DFT results

Task: estimate the HSE06+BSE result for F8SrY2 (space group C2/m).
Answer: median energy of the optical transitions 11.04 eV

Task: estimate the r²SCAN result for the (110) surface of Ir8Cu (space group I4/mmm) (5.7 Å film).
Answer: density of states within about 0.2 eV of the Fermi level 1.064 states/eV per atom

Task: estimate the HISS result for AuIN2Sr4 (space group R-3m).
Answer: computed widest gap near the Fermi level 1.514 eV and computed gap between filled and empty levels 1.514 eV

Task: estimate the DFT-LDA result for a (100)-oriented surface of Au2GaLaSn (space group P4/nmm) (4.5 Å thick layer) (remark: doubtful: it includes the strain energy of another functional's geometry).
Answer: surface energy 1.06 J/m²

Q: What does DFT-LDA give for CrZn8 (space group I4/mmm)?
A: The magnetic moment is 0.35 μB per atom.

Q: What does r2SCAN-L give for MoRh8 (space group I4/mmm)?
A: The density of states within about 0.4 eV of the Fermi level is 1.035 states/eV per atom.

Q: What does r²SCAN give for a neutral Ga vacancy (VGa) (site 2 of 2) in Al2Ga3InN6 (space group P2) (24-atom host supercell)?
A: The mean outward shift of the defect site's first shell of neighbours is 0.235 Å and the largest shift of a host atom is 0.261 Å.

Q: What does SOGGA give for substitutional Sn on the P site (SnP) (site 3 of 4) in In2NP (space group P3m1) (doped with 25% tin) (remark: doubtful)?
A: The net spin moment of the cell is 0.166 μB and the largest spin moment on one atom is 0.054 μB.

Task: estimate the HSE result for a (101)-oriented surface of GeTh2 (space group I4/mcm) (11.6 Å thick layer).
Answer: work function 2.96 eV

Task: estimate the BEEF-vdW result for the (110) surface of Ni4CuSn (space group C2/m) (13.0 Å film) (remark: doubtful: it includes the strain energy of another functional's geometry).
Answer: surface energy 1.84 J/m²

Task: estimate the GGA-PBEsol result for CrMnO8Ti2 (space group Cm).
Answer: energy of mixing from Cr3MnO8 and Ti3MnO8 in the Cm structure 14.29 meV/atom, Poisson's ratio (Hill average) 0.345, longitudinal speed of sound in a polycrystal 8.314 km/s, transverse speed of sound in a polycrystal 4.040 km/s and elastic Debye temperature 603.3 K

Task: estimate the PET-OMat-S (machine-learned potential) result for CuLu2Pd (space group Pmc2_1).
Answer: volume 20.6 Å³ per atom

Task: estimate the GGA-PBEsol result for Cl4SrZn (space group I4_1/a).
Answer: elastic constant C44 13.84 GPa, Poisson's ratio (Hill average) 0.328, longitudinal speed of sound in a polycrystal 4.148 km/s, transverse speed of sound in a polycrystal 2.099 km/s and elastic Debye temperature 240.7 K

Task: estimate the r2SCAN+rVV10 result for a neutral S vacancy (Vac_S) (site 4 of 4) in S8SnVW2 (space group Imm2) (24-atom host supercell).
Answer: mean outward shift of the defect site's first shell of neighbours -0.284 Å and largest shift of a host atom 2.006 Å

Task: estimate the B3LYP result for substitutional Na on the Rb site (NaRb) in Bi2Cs3K2Rb (space group P3m1) (1 out of 4).
Answer: computed widest gap near the Fermi level 0.846 eV and computed gap between filled and empty levels 0.846 eV

Q: What does HSE give for a (010)-oriented surface of AuSb (space group Pnma) (7.6 Å thick layer) (remark: doubtful: it includes the strain energy of another functional's geometry)?
A: The surface energy is 0.50 J/m².